Calculated properties

According to PET-OMAD-S+D3(BJ) (machine-learned potential), a two-dimensional crystal of MoS2 (bilayer, parallel stacking, S over S) has a bilayer binding energy of 0.595 J m-2.